Computed values

Crystal  Symmetry  System  Functional  Remark  Result
rocksalt magnesium sulfide  Fm-3m, #225  shear strain of +3% between the [110] and [001] directions  DFT-PBEsol  -  VRH shear modulus G 54.90 GPa; Hill Young's modulus E_H 133.5 GPa; strain energy per atom 2.650 meV/atom; shearing stress 1.625 GPa; VRH Poisson's ratio 0.216
Ta3HfC4  Pm-3m  on the lattice of Ta3TiC4  DFT-PBEsol  -  dimensionless electron–phonon coupling λ_el-ph 0.592; electron mean free path λ (300 K) 6.738 nm
Ca2PI  R-3m, #166  under biaxial strain of -0.8% in the (11-20) plane  DFT-PBEsol  without LO-TO splitting  highest optical phonon frequency at Γ 261 1/cm
Ge3C  P-4m2, #115  -  GFN1-xTB (tight binding)  -  min. optical phonon freq. at Γ (imag. as negative) 78.87 1/cm